First-principles data

Within PBEsol on HSE06 geometries, the Nb_Hf–S_O complex in monoclinic HfO2 (charge -1, spin 1, on the O site with 3 Hf at a mean 2.08 Å, about C1 symmetry, nucleus: S with 1 Nb at 2.34 Å, 3 Hf at 2.37 to 3.06 Å and 1 O at 2.69 Å, part of the defect, 2.34 Å from the atom with the most spin) (remark: the isotropic part lacks core polarization) is found to have an isotropic ³³S hyperfine constant of -4.21 MHz and an anisotropic ³³S hyperfine parameter b (A∥ = a + 2b) of -0.81 MHz.

The O_C–S_C complex in 4H-SiC (4H polytype, charge +1, spin 1/2, on the hexagonal site of C and the hexagonal site of C, about C1 symmetry, nucleus: S with 4 Si at 2.15 to 2.48 Å, part of the defect, 3.61 Å from the atom with the most spin) was studied in HSE06 hybrid DFT (remark: probably depends on the cell's size; sensitive to the k-mesh; the isotropic part lacks core polarization), where its isotropic ³³S hyperfine constant equals 3.25 MHz and its anisotropic ³³S hyperfine parameter b (A∥ = a + 2b) equals 1.39 MHz.

Within HSE06 hybrid DFT, the Au_Si–S_Si complex in Si (charge +1, spin 1, about C3v symmetry, nucleus: S with 3 Si at 2.32 Å and 1 Au at 2.71 Å, part of the defect, 2.71 Å from the atom with the most spin) (remark: the ground state is unsure; the isotropic part lacks core polarization) is found to have an isotropic ³³S hyperfine constant of -2.08 MHz and an anisotropic ³³S hyperfine parameter b (A∥ = a + 2b) of -0.45 MHz.

The S_P–Va_Ga complex in GaP (charge -1, spin 1/2, about Cs symmetry, nucleus: S with 3 Ga at 2.34 to 2.35 Å, part of the defect, 3.77 Å from the atom with the most spin) was studied in PBEsol on HSE06 geometries (remark: the isotropic part lacks core polarization), where its isotropic ³³S hyperfine constant equals -0.67 MHz and its anisotropic ³³S hyperfine parameter b (A∥ = a + 2b) equals 0.45 MHz.

Within HSE06 hybrid DFT, S on N's site next to Zr on Al's site in wurtzite AlN [P63mc] (charge 0, spin 1, about C3v symmetry, nucleus: S with 3 Al at 2.19 Å and 1 Zr at 2.43 Å, part of the defect, 2.43 Å from the atom with the most spin) (remark: the isotropic part lacks core polarization) is found to have an isotropic ³³S hyperfine constant of -11.2 MHz and an anisotropic ³³S hyperfine parameter b (A∥ = a + 2b) of -0.58 MHz.

Within r2SCAN on HSE06 geometries, S on O's site in α-Al2O3 [R-3c] (charge +1, spin 1/2, about C2 symmetry, nucleus: S with 4 Al at 2.13 to 2.28 Å, part of the defect and with the most spin) (remark: this charge is never the stable one; the isotropic part lacks core polarization) is found to have an isotropic ³³S hyperfine constant of 51.2 MHz and an anisotropic ³³S hyperfine parameter b (A∥ = a + 2b) of 67.7 MHz.

C on Si's site next to S on O's site in α-quartz SiO2 [P3221] (charge -1, spin 1/2, about C1 symmetry, nucleus: S with 1 Si at 1.97 Å, part of the defect, 3.05 Å from the atom with the most spin) was studied in DD-PBE0 on HSE06 geometries (remark: a lower, rearranged state exists; the isotropic part lacks core polarization), where its isotropic ³³S hyperfine constant equals 6.12 MHz and its anisotropic ³³S hyperfine parameter b (A∥ = a + 2b) equals 0.44 MHz.